We ran LDA on r2SCAN+rVV10 geometries on a free-standing (001) film of 6 cation layers cut from monoclinic (P21/c) ZrO2 (at +3% biaxial strain, bare) (remark: not checked against measurements) and found that its specific surface energy (mean of both faces, relative to the equally strained crystal) is 1.80 J m⁻², its formation energy from unstrained monoclinic (P21/c) bulk is 654.7 meV per cation, its relative energy of the identically strained bulk counterpart (unstrained monoclinic P21/c bulk taken as zero) is 119.9 meV per cation and its vacuum-level difference ΔE_vac between the two sides (absolute value) is 0.00 eV. We ran r2SCAN+rVV10//rev-vdW-DF2 on a (100)-oriented surface of RuAl (Pm-3m) (outer planes as cut: Al/Ru/Al/Ru at depths of 0.0/1.5/3.0/4.5 Å) (remark: not checked against measurements) and found that its specific surface energy (at mid-range chemical potentials) is 1.89 J m⁻². When a Pca2_1 HfO2 (010) slab in vacuum (6 cation layers) (polar axis along c, 1 O per surface replaced by 2 F each, per 26 Å² cell) is calculated with PBEsol on r2SCAN+rVV10 geometries (remark: not checked against measurements), the specific surface energy (mean of both faces, relative to the crystal and free HF and H2O at 0 K) is 0.44 J m⁻², the energy with respect to the bulk monoclinic (P21/c) phase and isolated HF and H2O molecules at 0 K is 179.3 meV per cation, the energy of the parent bulk crystal relative to the bulk monoclinic (P21/c) phase is 60.0 meV per cation, the ΔE_rxn per O exchanged for 2 F (clean-slab reference, HF consumed, H2O formed, negative if favored) is -2.431 eV and the vacuum-level difference ΔE_vac between the two sides (absolute value) is 0.01 eV. We ran rev-vdW-DF2 on a (100)-oriented surface of Mo3Al (Pm-3n) (outer planes as cut: Mo/AlMo2/Mo/AlMo2 at depths of 0.0/1.2/2.5/3.7 Å) (remark: not checked against measurements) and found that its specific surface energy (at mid-range chemical potentials) is 3.25 J m⁻², its specific surface energy (Al-poor limit) is 3.22 J m⁻² and its specific surface energy (Al-rich limit) is 3.28 J m⁻². When a Pca2_1 Hf0.5Zr0.5O2 (001) slab in vacuum (12 cation layers) (polar axis: c, ordering: alternate Hf/Zr planes, supercell: 1×2, O²⁻ transferred from negative to positive face: 1 per 53 Å²) is calculated with r2SCAN+rVV10 (remark: not checked against measurements), the specific surface energy (mean of both faces) is 2.22 J m⁻², the E_rel (reference: bulk monoclinic P21/c) is 344.3 meV per cation, the energy of the parent bulk crystal relative to the bulk monoclinic (P21/c) phase is 39.3 meV per cation and the vacuum level of the positively polarized surface relative to the negatively polarized surface is -0.20 eV. When a (110)-oriented surface of Ni2Si (Pnma) (outer planes as cut: Si/Ni/Ni/Ni at depths of 0.0/0.1/0.5/0.8 Å, axes: 5.0 × 3.7 × 7.0 Å) is calculated with rev-vdW-DF2 (remark: not checked against measurements), the specific surface energy is 2.21 J m⁻². We ran PBEsol on r2SCAN+rVV10 geometries on a free-standing (001) film of 6 cation layers cut from θ (C2/m) Al2O3 (indexed on a 11.8 × 2.9 × 5.6 Å cell, 2×1 cell, with 2 HF taken up on each face per 34 Å² cell) (remark: not checked against measurements) and found that its specific surface energy (mean of both faces, relative to the crystal and free HF at 0 K) is -0.71 J m⁻², its ΔE vs. bulk α phase (R-3c) + free HF at 0 K is -31.1 meV per cation, its energy of the crystal that it was cut from relative to the bulk α (corundum, R-3c) phase is 94.7 meV per cation and its integral adsorption energy per HF, starting from the uncovered film (negative for exothermic uptake) is -3.264 eV. When a free-standing (110) film of 4 cation layers cut from rutile (P42/mnm) GeO2 (at -2% biaxial strain, bare) is calculated with r2SCAN+rVV10 (remark: not checked against measurements), the specific surface energy (mean of both faces, relative to the equally strained crystal) is 1.40 J m⁻², the energy relative to the bulk rutile (P42/mnm) phase without strain is 427.2 meV per cation, the energy of the equally strained crystal that it was cut from relative to the bulk rutile (P42/mnm) phase without strain is 52.5 meV per cation and the vacuum-level difference ΔE_vac between the two sides (absolute value) is 0.00 eV. We ran LDA on rescaled PBEsol geometries on the (2 1 -1) face of WSi2 (C11b structure, unreconstructed, vicinal to (110), second lowest-energy edge termination in PBEsol at midway chemical potentials, whose least coordinated atom is Si with 5 neighbours, with 1 more Si atom per period than the crystal and its terraces would have) (remark: not checked against measurements) and found that its specific surface energy (chemical potentials midway between the pure elements' limits) is 2.75 J m⁻². We ran rev-vdW-DF2 on a (110)-oriented surface of Al3Ti (I4/mmm) (outer planes as cut: AlTi/Al2/AlTi/Al2 at depths of 0.0/1.4/2.7/4.1 Å, axes: 3.8 × 3.8 × 8.6 Å) (remark: not checked against measurements) and found that its specific surface energy (at mid-range chemical potentials) is 2.44 J m⁻², its specific surface energy (Al-poor limit) is 2.34 J m⁻² and its specific surface energy (Al-rich limit) is 2.54 J m⁻². We ran r2SCAN on r2SCAN+rVV10 geometries on a freestanding (100)-oriented film of rocksalt GaN (Fm-3m, 4 cation layers thick) (zero adsorbate coverage) (remark: not checked against measurements) and found that its specific surface energy (mean of both faces) is 1.09 J m⁻², its ΔE vs. bulk WZ (P63mc) is 1232.1 meV per cation, its energy of the crystal that it was cut from relative to the bulk wurtzite (P63mc) phase is 929.5 meV per cation and its vacuum-level difference ΔE_vac between the two sides (absolute value) is 0.00 eV. We ran PBEsol on r2SCAN+rVV10 geometries on a freestanding (110)-oriented film of rocksalt MgO (Fm-3m, 7 cation layers thick) (zero adsorbate coverage) (remark: not checked against measurements) and found that its specific surface energy (mean of both faces) is 2.37 J m⁻², its energy relative to the bulk rock salt (Fm-3m) phase is 523.9 meV per cation and its vacuum-level difference ΔE_vac between the two sides (absolute value) is 0.00 eV. We ran HSE06 on r2SCAN+rVV10 geometries on a freestanding corundum-type Ga2O3 (α phase, R-3c) nanosheet with (11-20) faces and a thickness of 3 cation layers (5.0 x 5.0 x 13.4 Å reference cell for hkl, uncovered surfaces) (remark: not checked against measurements; it may have no barrier to the lower form; only metastable) and found that its specific surface energy (mean of both faces) is 1.50 J m⁻², its energy relative to the bulk β (C2/m) phase is 675.7 meV per cation and its vacuum-level difference ΔE_vac between the two sides (absolute value) is 0.00 eV. We ran optB88-vdW//rev-vdW-DF2 on the (10-10) surface of Ti5Si3 (P63/mcm) (outer planes as cut: Ti2/Si2/Si2/Ti2 at depths of 0.0/0.4/1.8/2.1 Å) (remark: not checked against measurements) and found that its specific surface energy (at mid-range chemical potentials) is 2.91 J m⁻². We ran rev-vdW-DF2 on a (10-11)-oriented surface of VSi2 (P6_222) (outer planes as cut: VSi/Si/Si2/Si at depths of 0.0/0.5/1.1/1.7 Å) (remark: not checked against measurements) and found that its specific surface energy (at mid-range chemical potentials) is 2.42 J m⁻², its specific surface energy (Si-poor limit) is 2.49 J m⁻² and its specific surface energy (Si-rich limit) is 2.35 J m⁻². We ran PBEsol on r2SCAN+rVV10 geometries on an unsupported (0001) nanosheet of 6 cation layers taken from the wurtzite polymorph of AlN (P6_3mc) (2×2 surface unit cell (33 Å²) with 3 each of OH⁻ and H⁺ adsorbed on the positive and negative sides, respectively) (remark: not checked against measurements) and found that its specific surface energy (mean of both faces, relative to the crystal and free H2O at 0 K) is -0.11 J m⁻², its energy relative to bulk wurtzite (P63mc) and isolated H2O at 0 K is -19.1 meV per cation and its reaction energy ΔE per +/− charge pair deposited on the surfaces of the adsorbate-free slab, with H2O as reactant (negative if downhill) is -5.161 eV.